Computed values

formula, space group, case, functional, remark, result
single Co adatom on a 1-ML pseudomorphic Ru overlayer on Ir(111), -, -, RPBE, not checked against measurements; the added element's arrangement is assumed, hopping diffusion barrier in the easiest direction 0.265 eV
CH₃CH₂I adsorbed on Ru(0001) precovered with 1.3 dmbd per nm², -, "1.59 nm² cell, dmbd: 2,3-dimethylbutadiene", rev-vdW-DF2, -, shortest bond from adsorbate I to surface Ru 2.68 Å; longest C-H bond length within the adsorbate 1.11 Å; C-C bond length within the adsorbate 1.50 Å; C-I bond length within the adsorbate 2.30 Å
the reaction SiH2Cl2* → SiHCl2* + H* on Si-terminated NiSi2(111) precovered with 8.7 Cl per nm², -, 1.15 nm² cell, harmonic transition-state theory on rev-vdW-DF2, this method missed its lab check on clean surfaces' barriers; the surface itself rearranges; an adsorbed state may be short-lived, "log10 of the backward rate constant in s⁻¹ (300 °C, per site at unit coverages) 5.3"
zinc-blende GaSb, F-43m, interstitial Ar, hybrid DFT (HSE06), a lower state may be missing; this method missed its lab check, only stable charge 0.00 e
Si₂₈B₂₄N₅₄C₈H₁₀ model of amorphous SiBCN with 8 at.% hydrogen, -, "reaction B-C + CH3OH → B-OCH3 + H-C of one molecule with one B-C bond, attack on B bonded to 1 N and 2 C, at one 1.64 Å bond chosen for a low-energy TS, the leaving C linked to 2 B and 2 Si with angles of 91°, 117° and 121° to that bond", r²SCAN on r²SCAN+rVV10 geometries, the same calculation in r2SCAN+rVV10 missed its lab check on reaction energies; the glass is a bond-switching model; this glass's gap and easiest reactions may be those of defects; the molecule splits at another bond first, "reaction energy (from the free gas and the empty glass, negative if favourable) -1.64 eV"
an intermediate of the gas-phase abstraction NiCl2 + GeH3 → NiCl + GeH3Cl, -, "doublet, with both the old and the new bonds", ωB97X-D3(BJ), -, Ni-Cl distance (bond that the reaction breaks) 2.20 Å; Ni-Cl Mayer bond order (bond that the reaction breaks) 0.53; Ge-Cl distance (bond that the reaction forms) 2.25 Å; Ge-Cl Mayer bond order (bond that the reaction forms) 0.73
ditantalum nitride, "P3̄m1, no. 164", "free-standing wire, 1.08 nm across and running along [21̄1̄0],, periodic Ta₁₄N₇ cell of 21 atoms, current parallel to the wire at 300 K, weighted by atomic-sphere projections", DFT (r2SCAN), "magnetic here, unlike the bulk, perhaps spuriously", share of the ballistic conductance (on the undercoordinated atoms) 32.0 %
*CHNH → *HCN + *H on NiAl(100) (Al-terminated), -, -, rev-vdW-DF2, this method missed its lab check, activation barrier from the adsorbed reactant 2.07 eV
"hydroxylated α-Al2O3(0001), with 15.3 bridging OH per nm²", -, "reaction O-Ti(OiPr)3* + H2O → O-Ti(OH)(OiPr)2* + iPrOH (co-reactant's ligand exchange; following O-H* + Ti(OiPr)4 → O-Ti(OiPr)3* + iPrOH; the grafted Ti is bonded to one O and two OH of the surface), 1.37 nm² cell", HSE06-D3(BJ)//r²SCAN+rVV10, -, "lowest unoccupied level of the slab (after the step, with any gaseous product gone, relative to vacuum) -1.12 eV"
"amorphous mixed oxide of indium, gallium and zinc in the atomic proportions 2:3:1", -, "O atom (bonded to 2 In, 1 Ga and 1 Zn; 2.68 Å from the defect) at an O vacancy (charge 0; the missing O was bonded to 2 In and 2 Ga; nearest metals Ga at 1.6 Å, In at 1.8 Å, In at 2.5 Å, Ga at 2.8 Å and Zn at 2.9 Å)", LAK on r²SCAN geometries, such values missed their lab check; a learned potential made the glass, quadrupole coupling C_Q of ¹⁷O 4.52 MHz
amorphous oxide of In and Zn in the atomic ratio 1:3, -, "O atom (bonded to 1 In and 3 Zn; 3.63 Å from the defect) at an O vacancy holding one H (charge -1; as H on metal; the missing O was bonded to 2 In and 1 Zn; nearest metals Zn at 1.9 Å, In at 2.1 Å, In at 2.2 Å, Zn at 2.6 Å and Zn at 2.9 Å)", DFT (r2SCAN), "not checked against measurements; a learned potential made the glass; it may ionize in a larger cell; metals trap two of the electrons, and in HSE06 such forms are almost never as stable as charge +1; without the cell's charged background, about 0.2 eV higher per unit of positive charge; with the core hole its sign may differ", initial-state O 1s binding-energy shift (relative to its element's mean in the defect-free film) -0.08 eV; initial-state O 1s binding-energy shift (relative to the same atom without the defect) -0.06 eV
reaction of TaCl₅ with PH₃ to form Ta(PH₂)Cl₄ and HCl in the gas phase, -, -, transition-state theory with Eckart tunneling on ωB97M-V//ωB97X-D3(BJ), this method missed its lab check on rates, "log10 of the reaction probability per collision (100 °C, high-pressure limit) -17.6; log10 of the reaction probability per collision (200 °C, high-pressure limit) -14.7; log10 of the reaction probability per collision (300 °C, high-pressure limit) -12.8; log10 of the reaction probability per collision (400 °C, high-pressure limit) -11.5"